Simulation summary

Cu substituting for Al at the Σ5 (310)[001] symmetric tilt grain boundary in CsCl-type RuAl, 1.18 solute atoms per nm² by r2SCAN + Landauer transport (remark: this method missed its lab check on pure metals' clean boundaries; may not be converged) → excess specific resistance relative to the clean boundary 0.090 fΩ m², areal resistance 2.48 fΩ m², mean electron reflection probability 76.4 %, areal Landauer conductance 0.3079 ×10¹⁵ S/m²
the gas-phase oxidative addition MoCl4 + CH3OH → MoH(CH3O)Cl4 by PW6B95-D3(BJ)//ωB97X-D3(BJ) (remark: the same calculation in ωB97M-V missed its lab check on transition metals' reaction enthalpies) → 298 K reaction enthalpy 104.0 kJ mol⁻¹
scandium trialuminide in Pm-3m, No. 221, suspended (111)-oriented film, 0.47 nm in thickness,, 2 atomic layers by r2SCAN meta-GGA (remark: not checked against measurements) → excess energy with respect to bulk at 0 K 0.636 eV atom⁻¹, surface excess energy based on nominal area at 0 K 1.41 J/m²
zincite (zinc oxide), substitutional lithium on the zinc site, charge -1, no free-carrier scattering, 1e20 defects/cm³ by r2SCAN + T-matrix and Boltzmann transport (remark: this method missed its lab check on dopants that give free carriers; the defect's scattering is probably a little low) → mean phonon relaxation rate due to defect scattering at 1.5 THz 1.1 ns⁻¹, mean phonon relaxation rate due to defect scattering at 2 THz 3.3 ns⁻¹, mean phonon relaxation rate due to defect scattering at 3 THz 27 ns⁻¹, mean phonon relaxation rate due to defect scattering at 4 THz 44 ns⁻¹
gas-phase ligand exchange Si(CH3)3(N(CH3)2) + SiH2Cl2 → SiCl(CH3)3 + SiH2ClN(CH3)2 by PBE0-D3(BJ)//ωB97X-D3(BJ) (remark: not checked against measurements) → 298 K reaction enthalpy -36.9 kJ mol⁻¹
N on O's site in amorphous InGaZnO4 (cooled at 270 K/ps), at an O site originally bonded to Ga at 1.89 Å, Zn at 2.04 Å, Zn at 2.04 Å, Zn at 2.10 Å by DD-PBE0 (remark: a learned potential made the glass; not checked against measurements, and a related check on crystals missed; a single hole may be bound too weakly; one site in one model; may include the glass's own relaxation) → (+/0) defect level below the bottom of the conduction band 0.89 eV, (0/-) defect level below the bottom of the conduction band 1.32 eV, (+/0) defect level above the top of the valence band 2.50 eV, (0/-) defect level above the top of the valence band 2.07 eV
amorphous Al2O3 with a surface fluorine density of 7.2 nm⁻², surface Al atom (bonded to F and 3 O, and to O of the adsorbate; 1.5 Å below the adsorbate-free surface's top heavy atom) beside intact adsorbed acetylacetone (enol), coverage 0.90 per nm² by r2SCAN+rVV10 (remark: one small patch, and a learned potential made the glass; the surface is metastable, as it has a lower form) → bond length d(Al-F) 1.81 angstrom, distance from Al to its nearest bonded O neighbour 1.85 angstrom, longest Al–O bond 1.99 angstrom, surface–adsorbate Al–O bond length 1.81 angstrom
gas-phase dissociative ionization e⁻ + Rh(acac)(C2H4) → Rh(acac)⁺ + C2H4 + 2 e⁻, acac: acetylacetonato by PBE0-D3(BJ)//ωB97X-D3(BJ) (remark: not checked against measurements) → thermochemical threshold at 0 K 8.77 eV
wurtzite GaN in P63mc, Sb on N's site, charge +2, spin 1, about C1 symmetry, nucleus: N with 4 Ga at 1.91 to 1.98 Å, 3.17 Å from the atom with the most spin by DD-PBE0 on HSE06 geometries (remark: the ground state is unsure) → isotropic hyperfine parameter A_iso of ¹⁴N 5.47 MHz, b(¹⁴N) in A∥ = a + 2b 2.47 MHz, ¹⁴N nuclear quadrupole coupling constant 0.72 MHz, ∫(ρ↑ − ρ↓) dV over the atom's Voronoi cell 0.093 electrons
*CH3CHCHC → *CH2CHCHC + *H over Ru(0001) by r2SCAN+rVV10//rev-vdW-DF2 (remark: not checked against measurements) → energy of reaction with all species adsorbed separately -0.46 eV
O vacancy near the interface of monoclinic HfO2(001) on amorphous SiO2, 1.5 Å into the monoclinic HfO2 from interface 1, total charge 0, reaction: the O vacancy + H2 → 2 H on its cations by RPBE (remark: one path at one site in one model; the H2 is bound to the site; a doubtful saddle; no saddle lies above both ends; not checked against measurements) → transition-state energy relative to the isolated neutral site and gas-phase H2 0.20 eV
the second intermediate in the aqueous cleavage of the Si-O bond of Si-OH at a corner of the cage Si4O6, whose other corners bear H (a cluster model of SiO2) by F⁻, 3 further explicit waters, etchant at 1 mol/L, associative path; at this point: adduct by B3LYP-D4/C-PCM → Si–O distance to the leaving group 1.740 angstrom, length of the new Si-F bond 1.706 angstrom, new bond–leaving group bond angle 90 °
MoSe2 (bottom)/H-WSTe (top) bilayer with AbA BaB stacking and S-W-Te planes in ascending order, sites lettered from the bottom, anions in capitals, strained to a common lattice by r2SCAN+rVV10 (remark: not checked against measurements) → interlayer distance between facing atomic planes 3.177 angstrom, electrostatic potential difference (vacuum above minus vacuum below) 1443.4 mV, rigid-layer shear mode frequency 15.0 cm^-1, interlayer breathing mode frequency in the rigid-layer approximation 28.5 cm^-1, net number of electrons transferred per unit area from the lower layer to the upper layer 1.03 ×10¹² cm⁻²
isolated neutral Sr–Hf diatomic system, lowest electronic state found, classical scattering by the repulsive part of the potential, by centre-of-mass energy by scalar-relativistic Hartree-Fock (remark: not checked against measurements) → transport cross section at 100 eV 5.26 Å², transport cross section at 300 eV 3.28 Å², transport cross section at 1000 eV 1.82 Å², transport cross section at 3000 eV 1.01 Å²
amorphous oxide of Ga and Zn in the atomic ratio 1:1, O atom (neighbours Ga at 1.87 Å (which has 4 O), Ga at 1.96 Å (3 O), Zn at 2.05 Å (4 O), Zn at 2.08 Å (4 O); 2.88 Å from the defect) at an O vacancy (charge +1; the missing O was bonded to 1 Ga and 2 Zn; nearest metals Ga at 1.7 Å, Zn at 2.0 Å, Zn at 2.1 Å, Zn at 2.9 Å and Zn at 3.8 Å) by HSE06 on r2SCAN geometries (remark: a learned potential made the glass; this form is never the stable one in HSE06) → atomic s spin population ρs in the PAW sphere 0.004 electrons, on-site p spin magnetisation within the PAW radius 0.039 electrons
BPSG dielectric containing three boron and two phosphorus atoms per 14 silicon atoms (represented by Si28B6P4O75), one Xe atom, at one cell's lowest site, centred 3.08 Å from the nearest atom of the undisturbed glass, closest contact Xe to O 3.29 Å, at rest by r2SCAN+rVV10 (remark: the glass is a bond-switching model) → guest harm. vib. freq. (highest, glass fixed) 80 cm^-1, harmonic vibrational frequency of the guest's 2nd highest mode with the glass atoms frozen 60 cm^-1, harmonic vibrational frequency of the guest's 3rd highest mode with the glass atoms frozen 40 cm^-1
La3GaBr3 in Pm-3m, No. 221, r2SCAN structure by LAK + Boltzmann transport with a constant relaxation time (remark: the same calculation in r2SCAN missed its lab check on Hall coefficients for a constant mean free path; without dispersion, so weakly bound layers or chains may lie too far apart) → ordinary RH (295 K, B → 0) -5.12 ×10⁻¹⁰ m³/C
amorphous oxide of In and Ga in the atomic ratio 3:1, In atom (bonded to 5 O at 2.00 to 2.25 Å), defect-free, quenched sample 2 by r2SCAN with semicore states (remark: such values missed their lab check, which had only other elements; a learned potential made the glass) → ¹¹⁵In NMR quadrupolar coupling parameter C_Q -138 MHz
formation of SiCl2N(C(CH3)(NCH(CH3)2))(CH(CH3)2)* and Cl* from SiCl3N(C(CH3)(NCH(CH3)2))(CH(CH3)2)* on the NiSi(111) surface terminated by Ni and Si atoms by rev-vdW-DF2 (remark: not checked against measurements; a lower, chelated state may have been missed) → energy of reaction with all species adsorbed separately -1.69 eV
w-aluminum nitride, substitutional arsenic on the aluminum site, in its lowest form at each charge by DD-r2SCAN (remark: not checked against measurements) → minimum principal component of the elastic dipole tensor for q = 0 (positive = expansive) 5.1 eV, middle principal value of the elastic dipole tensor Pij at q = 0 (positive = expands the crystal) 5.1 eV, largest eigenvalue of the defect force-dipole tensor at charge 0 (positive when the defect expands the lattice) 17.5 eV
c-[CCHCHCHCHCH]* + O* → c-[CCCHCHCHCH]* + OH* on Ir(211) by RPBE//rev-vdW-DF2 → activation energy relative to the separately adsorbed reactants 1.63 eV
H_i near the interface of Al0.25Ga0.75N grown pseudomorphically on GaN(0001), 2.5 Å into the GaN from interface 2, the N face, (000-1), of GaN against Al0.25Ga0.75N, bonded to 1 N at charge +1, bonded to 3 Ga at charge -1 by HISS (remark: one site in one model; the same calculation in HSE06 missed its lab check) → +1/-1 CTL relative to the GaN VBM 3.34 eV
dissociation of Al(CH3CH(CH2)CH3)2(acac)* into Al(CH3CH(CH2)CH3)(acac)* and CH3CH(CH2)CH3* on Al/Ir-terminated IrAl(110), acac: acetylacetonate by harmonic transition-state theory on rev-vdW-DF2 (remark: this method missed its lab check on barriers; DFT didn't follow the whole path) → log10 k_fwd (s⁻¹) at 200 °C 7.3, log10 k_fwd (s⁻¹) at 300 °C 8.1, log10 k_fwd (s⁻¹) at 400 °C 8.6, log10 of the reverse rate constant in s⁻¹ at 300 °C, per site at unit coverages -1.1, log10 of the reactive sticking coefficient at 300 °C 0.0
substrate-free HfO2 film 5 cation layers thick, cut parallel to the (111) plane of the monoclinic P21/c crystal, with 1 × (3 O replaced by 2 N) on each face per 49 Å² cell by r2SCAN+rVV10 (remark: not checked against measurements) → surface energy (mean of both faces, relative to the crystal and free NH3 and H2O at 0 K) 3.6 J/m², relative energy ΔE with the bulk m-phase (P21/c) and isolated NH3 and H2O at 0 K as reference states 1077.1 meV per cation, net energy cost per swap of 3 O in the bare film for 2 N, supplied by NH3 with loss of H2O (negative if downhill) 5.525 eV, magnitude of the vacuum-level offset between the two faces 0.00 eV, ΔIP vs. bare film (bulk VBM reference, mean of both surfaces) -0.72 eV